Computed values

We ran r2SCAN on an In atom (bonded to 6 O at 2.08 to 2.43 Å) in amorphous oxide with a metal composition of In:Ga:Zn = 2:1:2 (pristine structure from quench run 7) (remark: such values missed their lab check, which had only other elements; a learned potential made the glass) and found that its quadrupole coupling C_Q of ¹¹⁵In is -228 MHz and its field-gradient asymmetry η is 0.78.

When an ordered monolayer of the phosphonic acid C11H23O3P (R-PO(OH)2 → RPO3H* + H*, R = undec-10-enyl, H* on a surface anion) on bare (101̄0) surface of GaN (4.06 molecules/nm², 2 per cell) is calculated with rev-vdW-DF2 (remark: not checked against measurements; protons moved, so the layer isn't quite the equation's product), the reaction energy per molecule (from the uncoated surface and the gas, negative if favourable) is -5.06 eV and the reaction energy per area (from the uncoated surface and the gas, negative if favourable) is -20.5 eV/nm².

We ran r2SCAN on ordered S-for-N substitution (1 per 8 N sites) in titanium(III) nitride (space group Fm3̄m, No. 225) (neutral Ti8N7S cell of symmetry Fm-3m) (remark: good to about 1 Å³) and found that its volume change per S atom (from the pure host) is 11.6 Å³.

When the breaking by OH⁻ in the presence of N(CH₃)₄⁺, in water, of the Si-Si bond of an edge Si(OH)₂-Si on a ten-atom silicon cage capped with H (a (100)-face cluster model of silicon) (explicit solvation by 3 extra waters, 1 molar etchant in preassociated form, associative channel) is calculated with LC-ωPBE-D3(BJ)/SMD//B3LYP-D4 (remark: this method missed its lab check; in ωB97M-V/SMD it lies below a neighboring minimum, so is no barrier from that side), the Gibbs energy of the second transition state relative to the separated reactants (Si-Si breaks, 25 °C) is 5.7 kJ/mol.

We ran RPBE//r2SCAN+rVV10 on the reaction SiHCl3(g) → SiHCl2* + Cl* (dissociative adsorption; SiHCl2 goes to the Ge atom and Cl to the Sn atom) at neighbouring atoms of two dimers in one row (bare Ge and bare Sn) on otherwise H-saturated Ge(001)(2×1) (2.56 nm² surface cell) (remark: r2SCAN+rVV10 missed its lab check on barriers) and found that its activation barrier (from the adsorbed state) is 0.42 eV, its transition-state energy (relative to the separated reactants) is 0.80 eV, its reverse barrier is 1.40 eV and its overall barrier (largest rise from any state to a later one) is 0.80 eV.

We ran HSE06 on r2SCAN geometries on a Ga atom (bonded to 5 O at 1.90 to 1.93 Å) in a-Ga₂O₃ (pristine structure from quench run 7) (remark: such values missed their lab check; a learned potential made the glass) and found that its quadrupole coupling C_Q of ⁷¹Ga is -16.1 MHz.

We ran r2SCAN+rVV10 on rev-vdW-DF2 geometries on an ordered monolayer of the thiol C11H24OS (R-SH → RS* + ½ H2, R = 11-hydroxyundecyl) on bare Ir(111) (4.49 molecules per nm², 2 per cell) (remark: this kind of calculation missed its lab check; such changes were mostly too negative) and found that its change in work function on coating is -2.36 eV.

We ran r2SCAN+rVV10 on a C atom (in CH3O; bonded to 3 H and O) of reacted SiMe3(OMe) (split into C3H9Si (on N) and CH3O (on Ta)) on uncovered, distorted (100) face of TaN in its cubic phase (coverage = 0.65/nm2) (remark: the thin slab distorts; the surface is metastable, as it has a lower form; other products may be lower) and found that its bond length C-H is 1.10 Å, its bond length C-O is 1.39 Å and its height above the adsorbate-free surface's top heavy atom is 2.3 Å.

When gaseous TeMe(OtBu) (name: (tert-butoxo)(methyl)tellurium) is calculated with ωB97M-V//ωB97X-D3(BJ), the Te 5p share of the extra electron's orbital in the relaxed anion is 65 %, the O 2p share of the extra electron's orbital in the relaxed anion is 23 % and the root-mean-square radius of the extra electron's orbital in the relaxed anion is 2.1 Å.

When a parallel-plate capacitor of wurtzite-type Al₀.₆₇Sc₀.₃₃N(0001) with both Mo(110) plates grounded (8 cation planes thick, ordered alloy with zigzag chains of the rarer cation, bcc Mo strained to fit the film, abrupt single-domain model, with Pt in place of the metal of the electrode's first plane at its top interface, polarized toward the top interface) is calculated with LDA on r2SCAN+rVV10 geometries (remark: the same calculation in HSE06 missed its lab check; an electrode reconstructed), the electron barrier (interface that the polarization points away from) is 0.77 eV, the electron barrier (interface that the polarization points toward) is 1.29 eV, the hole barrier (interface that the polarization points away from) is 2.05 eV and the hole barrier (interface that the polarization points toward) is 1.53 eV.

When silver at the zinc position neighboring tin at the zinc position (Ag(Zn)–Sn(Zn)) in zincite (zinc monoxide) (charge +2, spin 1/2, about C1 symmetry, nucleus: Zn with 4 O at 1.94 to 2.00 Å, 3.05 Å from the atom with the most spin) is calculated with PBEsol on HSE06 geometries, the net spin on the atom (in its Voronoi cell) is 0.017 electrons.

When molecular N₂ at an interstitial site in a-Ga-Zn-O (Ga:Zn atomic ratio 5:1) (E_F at the CBM, relative to N₂ gas) is calculated with HSE06 (remark: a learned potential made the glass; not checked against measurements; without dispersion), the standard deviation over sites beside voids of the formation energy (charge 0) is 0.35 eV.

When the reaction Ga(C2H5)2* + F* + C2H6(g) → Ga(C2H5)3* + HF(g) at a top Ga atom (originally bonded to 6 F) on six-coordinated surface site of GaF₃(011̄2) (2.01 nm² surface cell) is calculated with ωB97M-V//r2SCAN+rVV10 (remark: not checked against measurements; a state may be metastable), the reaction energy of the ligand's uptake is 1.16 eV.

We ran PBEsol on AlN (wurtzite), Zn content 8.33% and Hf content 8.33% of cation sites (uniform switching path through layered-hexagonal, (0001) film, ε_biax = +2%, one quasirandom Al₄₀Zn₄Hf₄N₄₈ cell) (remark: not checked against measurements) and found that its switching barrier is 197.7 meV per formula unit, its energy of the reversed state relative to the start, with the dopants left in place is -0.7 meV per formula unit and its spontaneous polarization (half the charge switched along c) is 113.6 μC/cm².

When solid V(C8H7F3NO2)3 (C8H7F3NO2 has SMILES Cc1nc(C=C([O-])C(F)(F)F)oc1C) (molecular crystal, SG P21/c, 4 f.u./primitive cell) is calculated with PBE0-D4//rev-vdW-DF2 (remark: the same calculation in rev-vdW-DF2 missed its lab check on differences between like compounds), the static sublimation energy (no vibrations) is 142.6 kJ/mol, the sublimation enthalpy at 298 K (estimated as the static energy minus 2RT) is 137.6 kJ/mol and the D4 dispersion part of the static sublimation energy is 156.8 kJ/mol.

When a single B adatom on the Rh(100) surface is calculated with r2SCAN+rVV10 (remark: the program warned about an electronic state), the distance to the nearest Rh atom (at its lowest site) is 2.03 Å, the height above the clean surface's outermost atom (at its lowest site) is 0.50 Å, the Bader charge (at its lowest site) is 0.21 e and the magnitude of its Hirshfeld spin moment (at its lowest site) is 0.00 μB.

When an O atom (neighbours Ga at 1.83 Å (which has 2 O), Zn at 1.87 Å (3 O), Zn at 1.98 Å (4 O); 2.76 Å from the defect) at an O vacancy holding one H (charge 0; as H on metal; the missing O was bonded to 2 Ga and 1 Zn; nearest metals Ga at 2.1 Å, Ga at 2.5 Å, Zn at 2.7 Å, Ga at 3.4 Å and In at 3.4 Å) in reduced-density amorphous InGaZnO₄ (ρ = 5.24 g cm⁻³) is calculated with r2SCAN (remark: not checked against measurements; a learned potential made the glass; this form is never the stable one in HSE06), the isotropic ¹⁷O hyperfine coupling is -68.0 MHz, the principal ¹⁷O hyperfine value (smallest in size) is -50.0 MHz, the principal ¹⁷O hyperfine value (middle in size) is -51.0 MHz and the principal ¹⁷O hyperfine value (largest in size) is -104 MHz.

We ran ωB97X-D3(BJ) on the protonolysis reaction SiHCl₃(g) + CH₃SH(g) → SiCl₃SCH₃(g) + H₂(g) and found that its activation entropy at 298 K and 1 bar (from separated reactants, singlet path) is -157.4 J/(mol K) and its zero-point contribution to the activation enthalpy (from separated reactants, singlet path) is -3.7 kJ/mol.

When the etch step (*Si)SiBr3 + Br(g) → *Si• + SiBr4(g) (Br• breaking the last Si-Si back bond; once the site has reacted with 2 HBr) on (2×1) Si(100) with H on every dimer atom, one each (1.18 nm² surface cell) is calculated with r2SCAN+rVV10, the zero-point correction to the activation barrier (from the adsorbed state) is -0.01 eV.

We ran G0W0@ωB97X-D3(BJ)//ωB97X-D3(BJ) on gaseous Nb(NMe2)4 (name: tetrakis(dimethylamido)niobium) (remark: not checked against measurements) and found that its binding energy of occupied level 1 (counted from the highest, with levels of like energy grouped) is 5.8 eV, its binding energy of occupied level 2 (counted from the highest, with levels of like energy grouped) is 7.7 eV, its binding energy of occupied level 3 (counted from the highest, with levels of like energy grouped) is 8.0 eV, its binding energy of occupied level 4 (counted from the highest, with levels of like energy grouped) is 9.1 eV, its binding energy of occupied level 5 (counted from the highest, with levels of like energy grouped) is 10.9 eV and its binding energy of occupied level 6 (counted from the highest, with levels of like energy grouped) is 11.4 eV.

When the band of the bend of OH bonded to two La (mixed with the bend of OH bonded to three La; the 3rd highest in wavenumber of 3 such; one mode per cell) at the reacting site before the step O-H* + MoO2Cl2 → O-MoO2Cl* + HCl on hydroxylated hexagonal La2O3(0001), with 10.0 OH per nm² (1.2 nm² cell) is calculated with r2SCAN+rVV10 (remark: one of several forms of this termination), the share of the named motion in the band is 80 %.

We ran DD-r2SCAN on the oxygen self-interstitial (Oᵢ) in magnesium monoxide (space group Fm3̄m, No. 225) (total magnetization (μB): 1 for q = +1, 0 for q = 0) (remark: from an extrapolated curve; such barriers missed their lab check, and real ones can be far lower) and found that its classical capture barrier from the configuration-coordinate curves (hole capture at charge 0) is 0.00 eV.

We ran transition-state theory on r2SCAN+rVV10 on a single W adatom on one layer of pseudomorphic Ru on Mo(110) (remark: not checked against measurements; probably depends on the cell's size; the added element's arrangement is assumed; the prefactor is assumed, and may be tenfold off) and found that its rate per path of exchange with a surface atom (25 °C) is 1.8e+06 s⁻¹, its rate per path of exchange with a surface atom (100 °C) is 4.6e+07 s⁻¹, its rate per path of exchange with a surface atom (250 °C) is 2e+09 s⁻¹ and its rate per path of exchange with a surface atom (400 °C) is 1.8e+10 s⁻¹.

When the gas-phase protolysis MoCp2Cl2 + HCOOH → Mo(HCOO)CpCl2 + CpH is calculated with transition-state theory with Eckart tunneling on PBE0-D3(BJ)//ωB97X-D3(BJ) (remark: the same calculation in ωB97M-V missed its lab check on rates; needs a change of spin, so may be far slower; another path, which needs no crossing of spins, may set the rate), the log10 of the rate constant in cm³ molecule⁻¹ s⁻¹ (100 °C, triplet path, high-pressure limit) is -28.5, the log10 of the rate constant in cm³ molecule⁻¹ s⁻¹ (200 °C, triplet path, high-pressure limit) is -25.6, the log10 of the rate constant in cm³ molecule⁻¹ s⁻¹ (300 °C, triplet path, high-pressure limit) is -23.7 and the log10 of the rate constant in cm³ molecule⁻¹ s⁻¹ (400 °C, triplet path, high-pressure limit) is -22.2.